## triclinic As$_2$Te$_3$O$_{11}$ in P-1, (010) face, top layer O, then Te, half a layer of O and As
r2SCAN+rVV10 results
change in distance of the outermost O atoms from the slab midplane on relaxation: -0.15 Å

## monoclinic PbTi$_3$O$_7$ in P2$_1$/m, Ti monovacancy (VTi), crystallographic site 2e, x/a = 0.25, y/b = 0.25, z/c = 0.66
r2SCAN with HSE06 band edges results
remark: further charges may be stable
luminescence band width at 300 K for capture of an electron by the defect with charge -2: 0.69 eV

## stannite Cu$_2$HgSiTe$_4$ in I-42m, (001) face, top layer half a layer of Cu, then 2 Te
r2SCAN+rVV10 results
change in distance of the outermost Cu atoms from the slab midplane on relaxation: -1.26 Å

## Dy2O3 in Ia-3, interstitial C
HSE06 results
remark: 4f levels left out
ε(4+/2+) − E$_v$: 2.41 eV
E$_c$ − ε(4+/2+): 3.07 eV
ε(2+/+) − E$_v$: 3.29 eV
E$_c$ − ε(2+/+): 2.20 eV
ε(+/0) − E$_v$: 3.48 eV
donor ionization energy (+/0): 2.01 eV